Simulation summary

Formula & Space group & Case & Functional & Mean electron mass [m_e] \\
\hline
LiOH & P4/nmm, #129 & +1% biaxial strain in the (001) plane & PBE+D3(BJ) & 0.67 \\